1. Sc(CH3C(CH2)CH3)Cp2 adsorbed on Al/Sc-terminated Al3Sc(111): rev-vdW-DF2 (remark: some starts fell apart, so it may be short-lived) shortest Sc-Al distance (adsorbate Sc, surface Al) 3.42 Å, shortest C-Sc distance (adsorbate C, surface Sc) 2.80 Å, longest Sc-C bond length in the adsorbate 2.59 Å, longest C-C bond length in the adsorbate 1.49 Å